[DD-PBE0 on HSE06 geometries] sinoite (Si2N2O), complex of a P atom occupying a Si lattice site and an Al atom occupying a Si lattice site, charge +1, spin 1/2, about C1 symmetry, nucleus: P with 1 O at 1.52 Å and 3 N at 1.64 to 1.65 Å, part of the defect, 4.05 Å from the atom with the most spin (remark: the isotropic part lacks core polarization): isotropic ³¹P hyperfine coupling constant = -0.94 MHz, anisotropic part of the ³¹P hyperfine tensor, (A∥ − a_iso)/2 = 0.41 MHz
[DD-PBE0 on HSE06 geometries] GaP, complex of a Te atom occupying a P lattice site and a Si atom occupying a Ga lattice site, charge +1, spin 1/2, about C3v symmetry, nucleus: P with 1 Si at 2.24 Å and 3 Ga at 2.37 to 2.39 Å, 2.24 Å from the atom with the most spin, mean of 3 alike (remark: this charge is never the stable one; the isotropic part lacks core polarization): isotropic ³¹P hyperfine coupling constant = 202 MHz, anisotropic part of the ³¹P hyperfine tensor, (A∥ − a_iso)/2 = 5.91 MHz